Relaxed structures from a DFT study of these cases:
- a Si dangling bond (backed by two N and one O) with added S near the interface of Si4O5N2 on Si(001)
- a Si dangling bond (backed by two N and one O) near the interface of Si4O5N2 on Si(001)

They can include metastable forms and reference structures, such as a clean host or a free molecule. Learned potentials proposed many of the starting structures, and made any amorphous part.

A periodic cell (H5N22O54SSi154, charge +1), relaxed in r2SCAN:
236
Lattice="11.5491 0 0 0 11.5491 0 -0.5436 -0.5228 28.8671" pbc="T T T"
O 10.928 7.308 0.159
O 3.327 11.347 0.345
O 0.417 11.366 0.313
Si 10.324 11.431 0.506
Si 9.322 3.858 0.557
O 5.19 6.043 0.613
Si 4.967 11.272 0.645
Si 2.189 3.597 0.692
Si 4.604 7.551 0.668
Si 5.195 3.305 0.864
Si 9.489 7.47 1.003
Si 2.299 7.603 1.01
Si 1.866 11.37 1.131
Si 9.576 1.803 1.808
O 5.555 8.081 1.883
Si 1.807 5.557 2.046
Si 9.573 9.595 1.966
Si 5.499 5.255 2.058
Si 5.497 1.47 2.156
Si 1.848 1.843 2.247
Si 9.416 5.531 2.219
Si 5.549 9.678 2.306
Si 1.838 9.433 2.379
Si 7.601 1.729 3.264
Si 11.361 1.865 3.415
Si 7.426 5.608 3.416
Si 11.42 5.577 3.441
Si 7.637 9.659 3.393
Si 3.669 5.575 3.518
Si 11.357 9.461 3.516
Si 3.705 1.731 3.644
Si 3.7 9.576 3.751
Si 7.514 3.653 4.733
Si 7.518 7.614 4.702
Si 7.596 -0.06 4.819
Si 11.366 7.509 4.822
Si 11.372 11.452 4.784
Si 3.711 3.695 4.921
Si 11.389 3.709 4.859
Si 3.712 7.521 4.884
Si 3.647 11.454 5.063
Si 9.415 7.535 6.14
Si 9.486 -0.108 6.193
Si 1.754 3.683 6.235
Si 5.659 3.671 6.213
Si 9.426 3.698 6.161
Si 1.746 7.535 6.191
Si 5.661 7.553 6.185
Si 5.67 11.424 6.22
Si 1.671 -0.114 6.257
Si 9.426 5.624 7.534
Si 1.713 9.473 7.534
Si 5.63 9.479 7.549
Si 9.449 9.478 7.511
Si 1.728 1.78 7.61
Si 5.636 1.764 7.589
Si 9.462 1.791 7.568
Si 1.751 5.625 7.575
Si 5.663 5.62 7.551
Si 3.686 1.746 8.91
Si 7.544 1.75 8.942
Si 3.707 5.625 8.905
Si 11.357 5.626 8.917
Si 3.656 9.486 8.861
Si 7.545 9.481 8.912
Si 11.361 9.477 8.899
Si 11.369 1.774 8.954
Si 7.547 5.614 8.95
Si 3.689 3.668 10.246
Si 3.665 7.585 10.241
Si -0.174 -0.17 10.301
Si 3.664 -0.178 10.268
Si 7.53 -0.166 10.32
Si -0.176 3.69 10.284
Si 7.532 3.662 10.285
Si -0.175 7.576 10.263
Si 7.541 7.566 10.273
Si 9.453 3.627 11.629
Si 1.771 3.66 11.612
Si 5.592 3.68 11.622
Si 1.748 7.538 11.635
Si 5.589 7.632 11.591
Si 9.467 7.585 11.624
Si 1.766 -0.189 11.665
Si 5.562 -0.18 11.651
Si 9.464 -0.175 11.682
Si 9.474 5.597 12.847
Si 5.521 5.681 12.851
Si 1.744 1.747 13.017
Si 5.578 1.742 12.996
Si 1.746 5.574 12.955
Si 9.451 1.727 13.068
Si 1.801 9.441 13.05
Si 5.631 9.491 13.081
Si 9.445 9.472 13.068
Si 7.501 5.756 14.035
Si -0.219 5.412 14.246
Si 3.669 5.669 14.313
Si 7.48 1.712 14.379
Si 3.655 1.863 14.392
Si -0.146 9.367 14.376
Si -0.141 1.71 14.455
Si 3.718 9.397 14.472
Si 7.554 9.595 14.509
Si 7.312 3.842 15.278
Si -0.152 7.326 15.535
Si 7.496 7.522 15.586
Si 3.865 -0.13 15.68
Si 3.58 3.814 15.765
Si -0.2 11.236 15.818
Si -0.276 3.603 15.856
Si 3.698 7.459 15.894
Si 7.638 -0.031 16.04
Si 1.852 0.281 16.622
Si 9.039 3.823 16.75
Si 5.604 4.423 16.789
Si 9.444 7.039 16.76
Si 5.744 6.773 16.942
Si 1.638 6.882 16.966
Si 1.674 4.358 17.11
Si 5.606 -0.04 17.297
H 1.79 1.513 17.438
N 9.256 5.389 17.412
Si 9.658 -0.051 17.5
O 8.267 2.719 17.771
O 5.305 10.092 18.127
O 1.275 7.858 18.247
O 6.008 3.932 18.341
N 5.61 1.324 18.425
N 9.709 7.604 18.386
O 9.412 10.209 18.445
O 10.216 1.099 18.544
O 6.211 6.915 18.508
Si 6.87 2.582 18.608
O 1.937 3.617 18.57
Si 9.653 5.984 18.949
N 3.456 -0.111 19.41
Si 9.283 8.893 19.383
O 11.089 5.428 19.462
O 3.329 8.671 19.532
Si 4.355 9.923 19.458
Si 1.725 8.366 19.713
Si 4.48 1.283 19.776
Si 7.069 7.021 19.887
N 0.979 1.442 20.024
N 7.691 8.642 19.956
Si 10.8 1.262 20.071
O 7.364 2.301 20.108
Si 1.848 3.001 20.075
N 8.438 5.912 20.124
Si 1.932 -0.062 20.248
N 1.074 9.953 20.152
N 3.394 2.426 20.63
O 1.31 7.074 20.684
O 10.234 8.932 20.736
O 5.333 9.735 20.73
O 7.51 -0.325 20.762
Si 0.389 5.684 20.833
O 10.503 -0.073 20.914
O 10.087 2.457 20.908
H 6.078 6.794 20.939
O 1.275 4.275 20.981
Si 6.935 9.728 21.025
Si 7.024 1.155 21.226
N 5.331 1.129 21.323
Si -0.291 10.084 21.253
Si 8.966 5.641 21.742
N 10.703 5.851 22.038
Si 3.892 1.573 22.136
S 2.641 -0.174 22.226
O 8.553 4.147 22.202
Si 9.196 2.671 22.279
O 7.953 1.625 22.456
O 8.053 6.708 22.543
O 7.241 9.267 22.555
O 0.199 10.184 22.782
Si 7.192 7.83 23.319
O 5.61 7.437 23.384
O 10.11 2.514 23.584
O 3.892 1.994 23.694
Si 10.938 6.152 23.732
H 1.142 4.623 23.805
O 10.793 7.73 24.085
Si 1.024 10.905 24.122
N 0.846 5.451 24.309
H 7.053 4.401 24.367
O 9.605 5.532 24.442
O 3.229 8.145 24.365
O 0.056 0.607 24.462
Si 4.698 7.55 24.719
O 2.458 -0.062 24.794
Si 10.519 1.695 24.918
N 7.826 7.785 24.909
Si 3.57 1.06 25.067
N 0.884 9.505 25.124
N 7.089 4.993 25.185
Si 8.371 6.117 25.321
Si 10.917 8.772 25.331
O 4.588 6.073 25.418
O 9.793 9.929 25.426
O 4.963 0.354 25.48
O 9.269 0.946 25.624
Si 2.193 8.541 25.574
N 5.387 8.666 25.835
O -0.449 2.787 25.953
Si 1.339 5.573 25.968
Si 7.071 8.877 26.038
N 7.295 10.599 26.037
O 3.061 2.038 26.231
Si 5.731 5.195 26.202
O 1.786 7.101 26.2
Si 8.933 11.038 26.249
O 2.485 4.532 26.439
Si 5.973 -0.034 26.703
O 10.887 7.944 26.721
O 2.958 9.361 26.727
N 5.109 3.73 26.849
N 8.872 6.193 26.94
N -0.008 5.27 27.005
Si 3.417 3.374 27.086
Si 4.473 9.131 27.201
Si -0.386 3.622 27.333
O 6.534 1.342 27.362
O 6.303 6.091 27.436
Si 10.464 6.539 27.419
O 7.481 8.427 27.552
O 9.253 11.023 27.843
N 5.122 10.572 27.907
Si 6.083 2.794 27.972
Si 7.642 6.843 27.953
O 0.713 2.875 28.243
O 9.845 3.547 28.232
O 4.441 7.923 28.26
H 1.228 7.312 28.523
O 7.407 3.516 28.554
N 3.189 3.055 28.79

A periodic cell (H5N22O54SSi154, net moment 1 μB), relaxed in r2SCAN:
236
Lattice="11.5491 0 0 0 11.5491 0 -0.5436 -0.5228 28.8671" pbc="T T T"
O 10.977 7.356 0.131
O 0.44 11.378 0.327
O 3.351 11.361 0.357
Si 9.359 3.874 0.528
Si 10.344 11.444 0.49
O 5.215 6.059 0.618
Si 4.996 11.289 0.626
Si 2.203 3.617 0.673
Si 4.637 7.57 0.66
Si 5.208 3.316 0.852
Si 9.539 7.49 0.977
Si 2.327 7.618 0.991
Si 1.889 11.385 1.132
Si 9.595 1.819 1.801
O 5.572 8.097 1.89
Si 1.828 5.575 2.045
Si 9.591 9.607 1.964
Si 5.522 5.266 2.057
Si 5.512 1.486 2.158
Si 1.861 1.865 2.248
Si 9.453 5.55 2.198
Si 5.567 9.694 2.31
Si 1.853 9.437 2.377
Si 7.618 1.741 3.263
Si 11.373 1.874 3.415
Si 7.458 5.616 3.403
Si 11.44 5.586 3.441
Si 7.655 9.669 3.396
Si 3.687 5.579 3.515
Si 11.371 9.475 3.514
Si 3.717 1.739 3.643
Si 3.709 9.585 3.75
Si 7.525 3.667 4.736
Si 7.529 7.619 4.703
Si 7.605 -0.05 4.822
Si 11.375 7.521 4.826
Si 11.379 11.461 4.793
Si 3.714 3.703 4.927
Si 11.395 3.72 4.865
Si 3.718 7.528 4.888
Si 3.65 -0.089 5.068
Si 9.422 7.541 6.145
Si 9.489 -0.101 6.202
Si 1.757 3.687 6.244
Si 5.664 3.678 6.215
Si 9.431 3.705 6.171
Si 1.751 7.541 6.196
Si 5.664 7.558 6.184
Si 5.674 11.43 6.223
Si 1.675 -0.109 6.267
Si 9.421 5.632 7.547
Si 1.712 9.476 7.549
Si 9.445 9.482 7.519
Si 1.724 1.786 7.624
Si 5.63 1.77 7.595
Si 9.458 1.796 7.579
Si 1.744 5.63 7.585
Si 5.649 5.628 7.556
Si 5.623 9.482 7.554
Si 3.681 1.744 8.924
Si 7.535 1.75 8.948
Si 3.696 5.626 8.918
Si 11.351 5.626 8.933
Si 3.653 9.486 8.877
Si 7.536 9.482 8.919
Si 11.353 9.478 8.912
Si 11.362 1.771 8.967
Si 7.531 5.623 8.956
Si -0.187 -0.172 10.318
Si 3.646 -0.178 10.289
Si 7.51 -0.168 10.327
Si -0.19 3.688 10.299
Si 3.667 3.668 10.26
Si 7.504 3.671 10.281
Si -0.189 7.577 10.279
Si 3.646 7.583 10.259
Si 7.516 7.572 10.288
Si 1.754 3.637 11.639
Si 9.419 3.622 11.622
Si 5.574 3.662 11.633
Si 5.565 7.641 11.621
Si 9.445 7.589 11.638
Si 1.746 -0.192 11.694
Si 5.547 -0.181 11.67
Si 9.44 -0.175 11.689
Si 1.729 7.543 11.661
Si 9.452 5.59 12.845
Si 5.5 5.669 12.85
Si 5.519 1.736 13.024
Si 1.723 5.564 12.96
Si 1.715 1.732 13.063
Si 9.419 1.737 13.061
Si 1.774 9.44 13.09
Si 5.577 9.503 13.121
Si 9.42 9.475 13.084
Si 7.482 5.739 14.047
Si -0.244 5.393 14.257
Si 3.655 5.643 14.312
Si 7.444 1.692 14.376
Si -0.185 9.393 14.414
Si -0.211 1.666 14.457
Si 3.628 1.762 14.457
Si 3.674 9.442 14.549
Si 7.516 9.601 14.521
Si 7.28 3.819 15.285
Si -0.169 7.322 15.521
Si 7.471 7.515 15.584
Si 3.558 3.768 15.737
Si -0.208 -0.272 15.831
Si 3.64 -0.135 15.867
Si 11.246 3.566 15.853
Si 3.68 7.441 15.875
Si 7.549 -0.036 16.053
Si 9.008 3.802 16.769
Si 5.566 4.403 16.792
Si 9.428 7.026 16.756
Si 1.631 6.825 16.934
Si 5.721 6.755 16.946
H 1.674 1.596 17.092
Si 1.67 4.321 17.09
Si 1.674 0.095 17.155
Si 5.506 -0.074 17.338
N 9.229 5.377 17.403
Si 9.605 -0.076 17.451
O 8.22 2.733 17.802
O 1.297 7.769 18.229
O 5.33 10.046 18.192
O 5.96 3.916 18.339
N 9.69 7.59 18.377
O 9.358 10.183 18.398
O 10.13 1.087 18.499
N 5.59 1.3 18.466
O 6.205 6.891 18.506
Si 6.82 2.566 18.639
O 1.992 3.679 18.569
Si 9.636 5.972 18.943
O 11.07 5.404 19.443
Si 9.268 8.891 19.369
N 3.522 -0.156 19.521
O 3.33 8.628 19.531
Si 4.364 9.882 19.525
Si 1.77 -0.121 19.564
Si 1.721 8.318 19.691
Si 4.469 1.255 19.838
N 0.926 1.487 19.893
Si 7.059 7.013 19.887
Si 10.769 1.279 20.008
Si 1.844 2.977 20.044
N 7.68 8.629 19.956
N 8.427 5.897 20.123
N 1.038 9.875 20.065
O 7.294 2.319 20.154
N 3.377 2.412 20.632
O 1.307 7.03 20.671
O 10.205 8.942 20.716
O 7.473 -0.321 20.772
O 10.519 -0.075 20.832
Si 0.387 5.648 20.809
O 5.335 9.656 20.799
O 10.043 2.449 20.874
H 6.077 6.774 20.945
O 1.252 4.24 20.968
Si 6.941 9.719 21.037
Si -0.276 10.085 21.199
Si 6.97 1.151 21.267
N 5.287 1.098 21.399
Si 8.97 5.617 21.733
N 10.704 5.824 22.022
S 2.396 -0.096 22.144
Si 3.785 1.509 22.157
O 8.551 4.133 22.216
Si 9.189 2.649 22.264
O 7.944 1.611 22.474
O 8.083 6.689 22.558
O 7.297 9.268 22.566
O 0.125 10.143 22.747
Si 7.239 7.831 23.313
O 5.66 7.43 23.385
O 10.133 2.496 23.553
O 3.872 1.998 23.705
Si 10.96 6.144 23.704
H 1.195 4.641 23.762
Si 1.139 10.938 23.966
O 10.806 7.718 24.056
N 0.874 5.448 24.282
O 3.287 8.15 24.346
O 0.123 0.599 24.432
H 7.094 4.406 24.378
O 9.646 5.521 24.453
Si 4.746 7.559 24.711
O 2.516 -0.08 24.844
Si 10.59 1.679 24.872
N 7.862 7.789 24.911
N 0.948 9.516 25.023
Si 3.599 1.057 25.06
N 7.132 4.996 25.198
Si 8.413 6.126 25.312
Si 10.985 8.799 25.26
O 4.633 6.09 25.432
O 9.833 9.928 25.409
O 5.025 0.396 25.48
Si 2.229 8.561 25.527
O 9.337 0.953 25.617
N 5.43 8.68 25.832
O -0.399 2.793 25.916
Si 1.374 5.586 25.933
Si 7.115 8.893 26.028
N 7.342 10.614 26.037
Si 5.774 5.209 26.205
O 1.83 7.11 26.164
Si 8.988 11.046 26.221
O 3.115 2.03 26.257
O 2.515 4.541 26.425
Si 6.019 -0.015 26.691
O 10.948 7.97 26.671
O 2.983 9.346 26.721
N 5.143 3.749 26.858
N 8.916 6.217 26.934
N 0.026 5.287 26.983
Si 3.448 3.384 27.067
Si 4.501 9.144 27.181
Si -0.363 3.636 27.286
O 6.58 1.35 27.386
O 6.345 6.099 27.45
Si 10.514 6.579 27.381
O 7.516 8.447 27.551
O 9.294 11.029 27.829
Si 7.685 6.863 27.938
N 5.148 10.589 27.897
Si 6.11 2.803 27.968
O 0.717 2.9 28.24
O 9.856 3.545 28.181
O 4.488 7.951 28.269
H 1.267 7.329 28.501
O 7.418 3.536 28.577
N 3.205 3.081 28.788

A periodic cell (H5N22O54SSi154, charge -1), relaxed in r2SCAN:
236
Lattice="11.5491 0 0 0 11.5491 0 -0.5436 -0.5228 28.8671" pbc="T T T"
O 10.973 7.355 0.13
O 0.437 11.375 0.314
O 3.345 11.355 0.342
Si 9.357 3.869 0.534
Si 10.342 11.44 0.493
O 5.211 6.058 0.614
Si 4.988 11.281 0.632
Si 2.199 3.617 0.679
Si 4.628 7.567 0.663
Si 5.205 3.318 0.863
Si 9.537 7.489 0.983
Si 2.319 7.616 0.995
Si 1.885 11.382 1.128
Si 9.592 1.814 1.797
O 5.562 8.091 1.893
Si 1.821 5.572 2.04
Si 9.59 9.606 1.962
Si 5.516 5.266 2.058
Si 5.503 1.48 2.153
Si 1.858 1.858 2.238
Si 9.448 5.546 2.197
Si 5.559 9.692 2.305
Si 1.85 9.442 2.371
Si 7.61 1.739 3.259
Si 11.37 1.871 3.412
Si 7.451 5.618 3.403
Si 11.434 5.587 3.442
Si 7.649 9.666 3.391
Si 3.68 5.584 3.515
Si 11.37 9.47 3.515
Si 3.71 1.739 3.643
Si 3.706 9.585 3.749
Si 7.519 3.664 4.731
Si 7.523 7.618 4.701
Si 7.598 -0.052 4.816
Si 11.368 7.518 4.824
Si 11.374 11.459 4.787
Si 3.709 3.703 4.921
Si 11.39 3.716 4.86
Si 3.711 7.531 4.884
Si 3.643 -0.087 5.063
Si 9.416 7.539 6.146
Si 9.484 -0.104 6.197
Si 1.752 3.687 6.242
Si 5.657 3.678 6.213
Si 9.426 3.704 6.168
Si 1.744 7.54 6.197
Si 5.657 7.557 6.183
Si 5.666 11.428 6.22
Si 1.668 -0.11 6.265
Si 9.415 5.63 7.548
Si 1.703 9.476 7.545
Si 9.439 9.481 7.519
Si 1.718 1.784 7.62
Si 5.625 1.768 7.591
Si 9.453 1.793 7.576
Si 1.739 5.629 7.584
Si 5.648 5.627 7.555
Si 5.618 9.481 7.553
Si 3.674 1.744 8.921
Si 7.529 1.75 8.947
Si 3.691 5.625 8.918
Si 11.346 5.624 8.934
Si 3.643 9.486 8.874
Si 7.53 9.482 8.919
Si 11.347 9.477 8.913
Si 11.356 1.772 8.967
Si 7.525 5.622 8.958
Si -0.194 -0.172 10.32
Si 3.641 -0.18 10.286
Si 7.505 -0.169 10.329
Si 3.665 3.666 10.261
Si 7.5 3.668 10.283
Si 11.354 3.686 10.302
Si 3.642 7.584 10.259
Si 7.512 7.572 10.29
Si 11.354 7.577 10.282
Si 1.75 3.636 11.639
Si 9.413 3.623 11.625
Si 5.569 3.661 11.634
Si 5.558 7.641 11.62
Si 9.44 7.587 11.642
Si 1.741 -0.192 11.693
Si 5.54 -0.181 11.668
Si 9.434 -0.174 11.693
Si 1.725 7.541 11.661
Si 9.448 5.589 12.852
Si 5.502 5.669 12.851
Si 5.517 1.733 13.025
Si 1.72 5.561 12.965
Si 1.711 1.732 13.066
Si 9.413 1.739 13.067
Si 1.77 9.439 13.09
Si 5.574 9.503 13.122
Si 9.415 9.474 13.088
Si 7.477 5.739 14.048
Si -0.248 5.391 14.258
Si 3.654 5.642 14.311
Si 7.436 1.693 14.377
Si -0.188 9.39 14.412
Si -0.216 1.669 14.456
Si 3.626 1.764 14.455
Si 3.67 9.44 14.547
Si 7.51 9.601 14.523
Si 7.28 3.82 15.29
Si -0.174 7.32 15.525
Si 7.469 7.515 15.589
Si 3.557 3.769 15.741
Si -0.22 -0.274 15.829
Si 3.643 -0.135 15.863
Si 11.24 3.565 15.861
Si 3.678 7.439 15.876
Si 7.544 -0.035 16.058
Si 9.004 3.802 16.77
Si 5.562 4.402 16.793
Si 9.425 7.027 16.755
Si 1.629 6.821 16.93
Si 5.718 6.753 16.945
Si 1.669 0.098 17.132
H 1.672 1.599 17.09
Si 1.667 4.319 17.09
Si 5.503 -0.074 17.338
Si 9.596 -0.077 17.447
N 9.224 5.378 17.407
O 8.216 2.733 17.811
O 1.296 7.765 18.23
O 5.323 10.047 18.197
O 5.953 3.915 18.345
N 9.689 7.59 18.381
O 9.354 10.184 18.403
O 10.126 1.084 18.5
N 5.584 1.299 18.473
O 6.197 6.891 18.51
Si 6.814 2.567 18.641
O 1.99 3.676 18.573
Si 9.634 5.971 18.942
O 11.065 5.402 19.448
Si 9.266 8.891 19.369
N 3.511 -0.157 19.526
Si 1.76 -0.125 19.524
O 3.325 8.627 19.54
Si 4.358 9.883 19.528
Si 1.716 8.318 19.689
Si 4.461 1.252 19.842
N 0.923 1.479 19.892
Si 7.056 7.012 19.886
Si 10.765 1.275 20.006
Si 1.84 2.972 20.044
N 7.678 8.629 19.959
N 8.425 5.897 20.124
N 1.032 9.878 20.056
O 7.285 2.319 20.159
N 3.37 2.407 20.641
O 1.302 7.03 20.674
O 10.203 8.943 20.718
O 7.469 -0.322 20.775
O 10.512 -0.074 20.836
Si 0.383 5.646 20.81
O 5.331 9.657 20.801
O 10.04 2.448 20.875
H 6.078 6.775 20.948
O 1.246 4.236 20.97
Si 6.937 9.717 21.037
Si -0.277 10.087 21.198
Si 6.963 1.15 21.268
N 5.281 1.093 21.403
Si 8.967 5.616 21.733
N 10.701 5.822 22.024
S 2.402 -0.115 22.159
Si 3.778 1.498 22.164
O 8.548 4.131 22.216
Si 9.185 2.647 22.263
O 7.94 1.61 22.475
O 8.08 6.687 22.56
O 7.293 9.265 22.566
O 0.124 10.142 22.746
Si 7.236 7.829 23.315
O 5.657 7.428 23.386
O 10.128 2.494 23.554
O 3.864 1.996 23.709
Si 10.956 6.142 23.706
H 1.18 4.629 23.768
Si 1.141 10.938 23.97
O 10.804 7.717 24.055
N 0.87 5.444 24.283
O 3.285 8.145 24.344
O 0.118 0.597 24.428
H 7.092 4.404 24.38
O 9.642 5.521 24.454
Si 4.744 7.556 24.714
O 2.506 -0.074 24.864
Si 10.585 1.677 24.874
N 7.859 7.788 24.912
N 0.946 9.513 25.022
Si 3.595 1.059 25.07
N 7.129 4.994 25.198
Si 8.409 6.125 25.315
Si 10.982 8.798 25.26
O 4.631 6.085 25.431
O 9.83 9.927 25.408
O 5.022 0.395 25.48
Si 2.227 8.557 25.526
O 9.332 0.949 25.616
N 5.427 8.677 25.833
O -0.405 2.791 25.916
Si 1.371 5.582 25.935
Si 7.111 8.891 26.03
N 7.337 10.612 26.036
Si 5.772 5.205 26.209
O 1.825 7.107 26.159
Si 8.983 11.043 26.225
O 3.114 2.035 26.262
O 2.514 4.541 26.424
Si 6.012 -0.018 26.696
O 10.945 7.965 26.668
O 2.982 9.341 26.718
N 5.141 3.747 26.861
N 8.914 6.216 26.935
N 0.022 5.284 26.982
Si 3.446 3.386 27.079
Si 4.498 9.139 27.186
Si -0.364 3.632 27.291
O 6.573 1.347 27.388
O 6.345 6.1 27.447
Si 10.512 6.576 27.384
O 7.514 8.444 27.55
O 9.287 11.024 27.829
Si 7.684 6.861 27.944
N 5.145 10.584 27.897
Si 6.105 2.801 27.977
O 0.722 2.897 28.235
O 9.856 3.543 28.184
O 4.484 7.943 28.266
H 1.264 7.323 28.501
O 7.42 3.533 28.57
N 3.203 3.085 28.791

A periodic cell (H5N22O54SSi154, charge +1), relaxed in r2SCAN:
236
Lattice="11.5491 0 0 0 11.5491 0 -0.5436 -0.5228 28.8671" pbc="T T T"
O 10.896 7.289 0.177
O 0.383 11.349 0.29
O 3.291 11.32 0.315
Si 10.288 11.418 0.492
Si 9.278 3.838 0.578
O 5.138 6.017 0.587
Si 4.932 11.249 0.624
Si 2.19 3.549 0.661
Si 4.558 7.527 0.651
Si 5.194 3.278 0.824
Si 9.45 7.443 1.016
Si 2.26 7.579 1.016
Si 1.833 11.345 1.114
Si 9.549 1.784 1.812
O 5.553 8.069 1.824
Si 5.461 5.232 2.035
Si 1.781 5.518 2.023
Si 9.539 9.58 1.957
Si 5.479 1.452 2.132
Si 1.829 1.817 2.233
Si 9.356 5.51 2.237
Si 5.526 9.658 2.281
Si 1.806 9.418 2.374
Si 7.575 1.714 3.264
Si 11.344 1.854 3.41
Si 7.372 5.602 3.425
Si 11.389 5.55 3.425
Si 7.606 9.65 3.388
Si 3.639 5.553 3.505
Si 11.327 9.451 3.509
Si 3.69 1.718 3.629
Si 3.68 9.559 3.733
Si 7.488 3.643 4.735
Si 7.489 7.608 4.706
Si 7.576 -0.071 4.819
Si 11.346 7.493 4.806
Si 11.356 11.443 4.779
Si 3.694 3.68 4.915
Si 11.37 3.697 4.858
Si 3.692 7.507 4.871
Si 3.638 11.44 5.048
Si 9.401 7.528 6.133
Si 9.473 -0.111 6.19
Si 1.74 3.678 6.234
Si 5.638 3.667 6.217
Si 9.408 3.695 6.161
Si 1.727 7.528 6.181
Si 5.634 7.552 6.185
Si 1.662 11.431 6.247
Si 5.653 11.421 6.22
Si 9.416 5.625 7.537
Si 1.704 9.471 7.528
Si 9.443 9.474 7.506
Si 1.721 1.776 7.608
Si 5.625 1.761 7.593
Si 9.452 1.788 7.568
Si 1.741 5.624 7.574
Si 5.649 5.622 7.553
Si 5.616 9.478 7.551
Si 3.678 1.749 8.916
Si 7.537 1.755 8.943
Si 3.696 5.63 8.91
Si 11.351 5.628 8.924
Si 3.645 9.494 8.862
Si 7.539 9.486 8.908
Si 11.357 9.482 8.899
Si 11.363 1.776 8.956
Si 7.537 5.627 8.951
Si 3.66 7.597 10.244
Si -0.172 -0.165 10.308
Si 3.661 -0.172 10.276
Si 7.53 -0.164 10.319
Si -0.175 3.692 10.292
Si 3.687 3.674 10.254
Si 7.53 3.676 10.278
Si -0.171 7.585 10.269
Si 7.54 7.582 10.281
Si 9.444 3.635 11.627
Si 1.774 3.658 11.627
Si 5.602 3.686 11.621
Si 1.752 7.559 11.648
Si 9.472 7.609 11.634
Si 5.584 7.661 11.597
Si 1.768 -0.174 11.68
Si 5.567 -0.163 11.653
Si 9.463 -0.159 11.685
Si 9.489 5.612 12.841
Si 5.537 5.699 12.835
Si 1.752 1.754 13.048
Si 5.573 1.756 13.004
Si 1.765 5.586 12.954
Si 9.457 1.747 13.071
Si 1.807 9.461 13.074
Si 5.624 9.521 13.1
Si 9.463 9.499 13.088
Si 7.515 5.785 14.024
Si -0.199 5.439 14.241
Si 3.701 5.67 14.304
Si 7.48 1.719 14.383
Si 3.682 1.83 14.417
Si -0.132 9.424 14.417
Si -0.157 1.701 14.454
Si 3.721 9.444 14.512
Si 7.558 9.618 14.515
Si 7.333 3.866 15.258
Si -0.114 7.359 15.528
Si 7.536 7.544 15.591
Si 3.765 -0.098 15.77
Si -0.237 3.617 15.828
Si 3.626 3.809 15.753
Si -0.14 -0.239 15.853
Si 3.74 7.469 15.871
Si 7.63 -0.027 16.067
Si 9.089 3.864 16.695
Si 5.645 4.44 16.796
Si 9.496 7.073 16.768
Si 5.783 6.79 16.942
Si 1.694 6.878 16.927
Si 1.833 0.193 17.049
H 1.8 1.687 17.099
Si 1.72 4.376 17.073
Si 5.559 -0.035 17.296
N 9.285 5.417 17.406
Si 9.688 -0.043 17.484
O 8.313 2.724 17.682
O 1.384 7.853 18.229
O 5.189 10.182 18.258
N 5.609 1.351 18.429
O 6.08 3.936 18.351
N 9.78 7.617 18.414
O 10.231 1.125 18.542
O 6.252 6.977 18.514
O 9.468 10.231 18.47
Si 6.949 2.582 18.556
O 2.008 3.716 18.569
Si 9.691 5.987 18.943
Si 1.784 -0.049 19.391
Si 9.374 8.918 19.408
O 11.118 5.42 19.468
Si 1.746 8.367 19.703
O 3.365 8.664 19.665
Si 4.43 9.866 19.651
Si 4.603 1.431 19.828
N 1.034 1.497 19.943
Si 7.122 7.035 19.885
N 3.54 -0.124 19.997
Si 10.854 1.344 20.038
O 7.561 2.227 20.001
Si 1.902 3.056 20.044
N 7.791 8.639 20.001
N 1.109 9.994 20.042
N 8.471 5.903 20.119
N 3.471 2.546 20.613
O 1.302 7.106 20.692
O 7.55 -0.335 20.806
Si 0.41 5.694 20.834
O 10.322 9.027 20.773
O 10.572 0.023 20.918
O 10.205 2.554 20.903
H 6.132 6.81 20.938
O 5.452 9.638 20.853
O 1.311 4.296 20.992
Si 7.059 9.702 21.096
Si 7.17 1.189 21.194
Si -0.175 10.2 21.197
N 5.5 1.383 21.32
Si 8.993 5.639 21.734
S 3.113 -0.233 21.815
N 10.723 5.86 22.041
Si 4.015 1.7 22.092
O 8.608 4.145 22.224
Si 9.314 2.699 22.275
O 8.1 1.626 22.425
O 8.073 6.682 22.556
O 7.366 9.258 22.626
O 0.405 10.34 22.71
Si 7.227 7.804 23.341
O 5.631 7.45 23.364
O 3.885 2.047 23.649
O 10.223 2.483 23.578
Si 10.938 6.154 23.735
H 1.179 4.665 23.775
O 10.786 7.738 24.087
Si 0.938 10.88 24.175
O 2.472 -0.053 24.285
H 7.071 4.362 24.348
N 0.841 5.453 24.313
O 3.211 8.097 24.329
O 9.621 5.523 24.463
O 0.043 0.569 24.666
Si 4.692 7.516 24.685
Si 3.54 1.022 24.934
N 7.824 7.735 24.938
Si 10.469 1.687 24.965
N 0.858 9.484 25.14
N 7.092 4.943 25.174
Si 8.368 6.071 25.339
O 4.875 0.249 25.403
O 4.586 6.026 25.357
Si 10.882 8.75 25.359
O 9.773 9.921 25.428
Si 2.183 8.501 25.542
O 9.174 0.927 25.571
N 5.361 8.616 25.824
O 10.962 2.795 26.012
Si 1.331 5.546 25.971
Si 7.042 8.824 26.047
N 7.251 10.549 26.015
O 2.992 1.941 26.133
Si 5.71 5.142 26.165
O 1.794 7.076 26.208
Si 8.877 11.023 26.235
O 2.459 4.461 26.386
Si 5.908 -0.091 26.647
O 2.946 9.392 26.64
O 10.859 7.917 26.736
N 5.074 3.665 26.782
Si 3.382 3.284 27.021
N -0.006 5.261 27.021
N 8.855 6.147 26.959
Si 4.434 9.098 27.175
O 6.458 1.299 27.268
Si -0.406 3.626 27.379
O 6.274 6.034 27.411
Si 10.443 6.51 27.444
O 7.437 8.378 27.562
O 9.212 11.031 27.823
Si 6.067 2.75 27.917
N 5.081 10.537 27.876
Si 7.606 6.789 27.96
O 0.724 2.828 28.199
O 4.343 7.88 28.211
O 7.435 3.429 28.447
O 9.897 3.621 28.37
H 1.199 7.299 28.527
N 3.184 2.977 28.731
